When lanthanum replacing barium in barium hexafluoroiridate(IV) (BaIrF<sub>6</sub>) (space group R-3m, #166) (1-in-8 replacement) is calculated with vdW-DF2, the electronic DOS in a window of about ±0.4 eV centered on the Fermi energy is 0.637 states/eV per atom, the spin polarisation near the Fermi level is -54.23 %, the total spin moment m<sub>s</sub> of the cell is 7 μ_B and the max. atomic spin moment m<sub>s</sub> is 0.652 μ_B.
When iodine replacing selenium (next to 4 Mg) in Mg<sub>2</sub>HgZn<sub>2</sub>Se<sub>5</sub> (space group I-4m2, #119) (1-in-25 replacement) is calculated with HSE06, the theoretical largest energy gap near the Fermi level is 1.658 eV and the theoretical energy gap between occupied and unoccupied states is 0.000 eV.
We ran MS-PBEl on MoNiCu<sub>2</sub>(110) surface (space group P4mm, #99) (film thickness 9.1 Å) (remark: doubtful: it includes the strain energy of another functional's geometry) and found that its γ<sub>surf</sub> is 2.3 J/m².
We ran CHGNet 0.3.0 (machine-learned potential) on TiCuGeSi(100) surface (space group P4/nmm, #129) (film thickness 9.0 Å) and found that its γ<sub>surf</sub> is 1.0 J/m².
When a neutral missing nitrogen atom (site 3 of 3) in Sc<sub>5</sub>AlN<sub>6</sub> (space group P-3m1, #164) (calculated in a cell of 48 atoms) is calculated with HSE06 (remark: doubtful), the theoretical largest energy gap near the Fermi level is 0.571 eV.
We ran r2SCAN on a neutral missing calcium atom in SrCaRu<sub>2</sub>Ge<sub>2</sub> (space group P4mm, #99) (calculated in a cell of 24 atoms) and found that its average outward relaxation of the first-neighbor shell around the defect is -0.013 Å and its largest displacement of a host atom is 0.124 Å.
When ZrTi5Ge3 (space group Amm2) is calculated with AM05 (remark: doubtful: it includes the strain energy of another functional's geometry), the formation energy referenced to the P-62m phases of Zr<sub>2</sub>Ge and Ti<sub>2</sub>Ge is 64.27 meV atom⁻¹.
When RuFeP4 (space group P2/m) is calculated with PBEsol, the Debye temperature from elastic constants is 712.6 K.
We ran r2SCAN on Mg<sub>2</sub>ZnHgTe<sub>4</sub> (space group Pm, #6) and found that its G<sub>Hill</sub> is 15.71 GPa, its Young's modulus (Voigt–Reuss–Hill average) is 41.75 GPa, its maximum phonon frequency at Γ (simulation cell) is 272.4 cm-1, its formation energy referenced to the Pmn21 phases of MgHgTe<sub>2</sub> and MgZnTe<sub>2</sub> is 2.208 meV atom⁻¹, its Poisson's ratio ν<sub>H</sub> in the Hill approximation is 0.329 and its v<sub>L</sub> (polycrystal) is 3.434 km/s.
When Cs<sub>2</sub>CrF<sub>6</sub> (space group Fm-3m, #225) is calculated with BLYP, the max. atomic spin moment m<sub>s</sub> is 1.881 μ_B.
We ran r2SCAN on a neutral gallium antisite on the platinum site in SrPt<sub>3</sub>Ga<sub>2</sub> (space group P6/mmm, #191) (calculated in a cell of 36 atoms) and found that its average outward relaxation of the first-neighbor shell around the defect is -0.032 Å and its largest displacement of a host atom is 0.153 Å.
We ran HISS+SOC on the (001) surface of rubidium pentafluoroantimonate (Rb<sub>2</sub>SbF<sub>5</sub>) (space group Cmcm, #63) (film thickness 16.9 Å) and found that its theoretical min. direct gap is 6.243 eV.
When PdAu<sub>4</sub>In(100) surface (space group C2/m, #12) (film thickness 17.4 Å) is calculated with LDA, the electronic DOS in a window of about ±0.2 eV centered on the Fermi energy is 0.353 states/eV per atom.
When HfCoPt<sub>2</sub> (space group I4/mmm, #139) is calculated with PBEsol+DMFT, the max. long-lived d moment (PM state) is 1.101 μ_B, the instantaneous d-shell moment (maximum over sites) is 1.663 μ_B and the quasiparticle mass renormalization is 2.879.
When a neutral missing niobium atom (site 2 of 2) in Nb<sub>6</sub>O (space group C2/m, #12) (calculated in a cell of 28 atoms) is calculated with r2SCAN, the electronic DOS in a window of about ±0.4 eV centered on the Fermi energy is 0.720 states/eV per atom.
When SrMg<sub>4</sub>O<sub>5</sub> (space group C2/m, #12) is calculated with PBEsol, the average volume per atom is 11 Å^3/atom.